Calculated properties

Compound; Symmetry; Functional; Average electron effective mass [m_0]
Fr2NaGaP2; #72; r²SCAN+rVV10; 0.24
C30H36N2O2; P-1; r²SCAN+rVV10; 3.80
Sr4MgFe2O6S2; P-4m2; r2SCAN; 17.00
Pb2Cu2Br7; #12; r²SCAN+rVV10; 7.30
TlOsHCl6; #8; r²SCAN+rVV10; 9.50
CaCoSnO4; #74; r²SCAN+U; 0.40
KNiScS3; #11; r2SCAN; 2.70
Cs3Cd2GeBr9; #164; r²SCAN+rVV10; 0.25
LiCoUS3; P21/m; r2SCAN; 13.00
C20H12Cl4N2; P21/c; r²SCAN+rVV10; 5.00
NaCrVO5; #15; r²SCAN+U; 0.31
Na2LaTcN4; #31; r2SCAN; 2.30
Ca3Cu2O4F2; #139; r2SCAN; 1.10
CsNaZnH4; #11; r2SCAN; 0.74
Cs2UF6; Immm; r²SCAN+U; 40.00
NaCrPuO6; #14; r2SCAN; 19.00
RaCoOsO6; P312; r²SCAN+U; 5.10
KBiW2O8 (potassium bismuth tungstate); #15; r2SCAN; 1.60
K2CdAu4S4; Ibam; r2SCAN; 0.46
Sr2N2S; #15; r2SCAN; 1.30
La2Cu2O5; #2; r2SCAN; 5.60
SmHoBr3; C2/m; r²SCAN+rVV10; 1.70
Tl2MoF5; #15; r²SCAN+U; 0.60
C14H20O3; #2; r²SCAN+rVV10; 4.10
manganoquadratite (AgMnAsS3); -; r2SCAN; 0.56
KAg2YBr6; #146; r²SCAN+rVV10; 0.38
K3LaEr2S6; #12; r²SCAN+rVV10; 0.61
PaOSCl; #160; r²SCAN+rVV10; 6.60
La2ZnVO6; #14; r²SCAN+U; 12.00
Tb2Ge2O7; P41212; r2SCAN; 0.46
Cs2NbI5Br; #107; r²SCAN+rVV10; 1.30
K3CaV2O8; #12; r2SCAN; 27.00